DFT results

amorphous oxide of In and Ga in the atomic ratio 3:1, In atom (bonded to 6 O at 2.11 to 2.34 Å), melt-quench model no. 3, without defects by r2SCAN with semicore states (remark: such values missed their lab check, which had only other elements; a learned potential made the glass) => ¹¹⁵In NMR quadrupolar coupling parameter C_Q -177 MHz
underdense amorphous InGaZnO₄ of density 5.53 g/cm³, In atom (bonded to 6 O; 3.68 Å from the defect) at an O vacancy (charge +2; the missing O was bonded to 3 In and 1 Ga; nearest metals In at 1.7 Å, Ga at 2.5 Å, In at 2.5 Å, In at 2.6 Å and Zn at 3.0 Å) by r²SCAN (remark: such values missed their lab check, which had only other elements; a learned potential made the glass; includes a lasting rearrangement of the glass) => ¹¹⁵In NMR quadrupolar coupling parameter C_Q 275 MHz, quadrupolar asymmetry parameter η_Q 0.84
In-Ga-Zn oxide (amorphous, 3:1:1 metal atomic ratio), In atom (bonded to 5 O; 3.54 Å from the defect) at an O vacancy (charge 0; the missing O was bonded to 2 In and 1 Zn; nearest metals In at 1.3 Å, In at 2.2 Å, Zn at 2.8 Å, Ga at 3.2 Å and In at 3.5 Å) by HSE06 on r2SCAN geometries (remark: such values missed their lab check, which had only other elements; a learned potential made the glass; includes a lasting rearrangement of the glass) => ¹¹⁵In NMR quadrupolar coupling parameter C_Q 265 MHz
amorphous In-Zn oxide (In:Zn = 1:3), In atom (bonded to 5 O at 2.04 to 2.46 Å), defect-free, quenched sample 2 by r²SCAN (remark: such values missed their lab check, which had only other elements; a learned potential made the glass) => ¹¹⁵In NMR quadrupolar coupling parameter C_Q -214 MHz, quadrupolar asymmetry parameter η_Q 0.78
In-Ga-Zn oxide (amorphous, 4:1:1 metal atomic ratio), In atom (bonded to 6 O; 3.84 Å from the defect) at an O vacancy holding one H (charge +1; as H on metal; the missing O was bonded to 2 In, 1 Ga and 1 Zn; nearest metals Ga at 2.0 Å, Zn at 2.2 Å, In at 2.4 Å, In at 2.6 Å and In at 2.8 Å) by HSE06 on r2SCAN geometries (remark: such values missed their lab check, which had only other elements; a learned potential made the glass) => ¹¹⁵In NMR quadrupolar coupling parameter C_Q 355 MHz
In-Ga-Zn oxide (amorphous, 5:1:3 metal atomic ratio), In atom (bonded to 6 O at 2.09 to 2.40 Å), melt-quench model no. 4, without defects by LAK on r2SCAN geometries (remark: such values missed their lab check, which had only other elements; a learned potential made the glass) => ¹¹⁵In NMR quadrupolar coupling parameter C_Q -290 MHz
In-Ga-Zn oxide (amorphous, 3:1:2 metal atomic ratio), In atom (bonded to 4 O and 1 H; to 5 O without the defect; 2.02 Å from the defect) at an O vacancy holding two H (charge 0; as two H on metals; the missing O was bonded to 4 In; nearest metals In at 1.9 Å, In at 2.2 Å, In at 2.4 Å, In at 2.4 Å and Ga at 3.4 Å) by r²SCAN (remark: such values missed their lab check, which had only other elements; a learned potential made the glass) => ¹¹⁵In NMR quadrupolar coupling parameter C_Q 234 MHz, quadrupolar asymmetry parameter η_Q 0.51
amorphous oxide of In and Zn in the atomic ratio 2:1, In atom (bonded to 5 O; 3.60 Å from the defect) at an O vacancy (charge 0; the missing O was bonded to 3 In; nearest metals In at 1.6 Å, In at 2.0 Å, In at 2.3 Å, In at 3.6 Å and In at 3.6 Å) by LAK on r2SCAN geometries (remark: such values missed their lab check, which had only other elements; a learned potential made the glass; it may ionize in a larger cell; the sign means little, as η is near 1) => ¹¹⁵In NMR quadrupolar coupling parameter C_Q 175 MHz
In-Ga-Zn oxide (amorphous, 2:3:1 metal atomic ratio), In atom (bonded to 5 O; to 4 O without the defect; 2.53 Å from the defect) at interstitial H (charge -1; as a hydroxyl; nearest metals Zn at 2.4 Å, In at 2.5 Å, In at 2.5 Å, In at 2.6 Å and In at 2.9 Å) by HSE06 on r2SCAN geometries (remark: such values missed their lab check, which had only other elements; a learned potential made the glass; metals trap two of the electrons, and in HSE06 such forms are almost never as stable as charge +1; includes a lasting rearrangement of the glass) => ¹¹⁵In NMR quadrupolar coupling parameter C_Q 265 MHz
In₂O₃ in the amorphous phase, In atom (bonded to 5 O; 3.93 Å from the defect) at an O vacancy (charge 0; the missing O was bonded to 4 In; nearest metals In at 1.6 Å, In at 1.8 Å, In at 2.2 Å, In at 2.5 Å and In at 3.6 Å) by LAK on r2SCAN geometries (remark: such values missed their lab check, which had only other elements; a learned potential made the glass) => ¹¹⁵In NMR quadrupolar coupling parameter C_Q 314 MHz
In-Ga-Zn oxide (amorphous, 2:1:1 metal atomic ratio), In atom (bonded to 5 O; to 6 O without the defect; 2.14 Å from the defect) at an O vacancy (charge 0; the missing O was bonded to 3 In and 1 Zn; nearest metals Zn at 1.8 Å, In at 1.9 Å, In at 2.1 Å, In at 2.2 Å and In at 3.6 Å) by r²SCAN (remark: such values missed their lab check, which had only other elements; a learned potential made the glass; includes a lasting rearrangement of the glass; the sign means little, as η is near 1) => ¹¹⁵In NMR quadrupolar coupling parameter C_Q 169 MHz, quadrupolar asymmetry parameter η_Q 0.96
In-Ga-Zn oxide (amorphous, 4:2:3 metal atomic ratio), In atom (bonded to 6 O at 2.07 to 2.35 Å), melt-quench model no. 1, without defects by LAK on r2SCAN geometries (remark: such values missed their lab check, which had only other elements; a learned potential made the glass) => ¹¹⁵In NMR quadrupolar coupling parameter C_Q -286 MHz
In-Ga-Zn oxide (amorphous, 5:1:6 metal atomic ratio), In atom (bonded to 5 O at 2.08 to 2.27 Å), melt-quench model no. 3, without defects by r2SCAN with semicore states (remark: such values missed their lab check, which had only other elements; a learned potential made the glass) => ¹¹⁵In NMR quadrupolar coupling parameter C_Q 305 MHz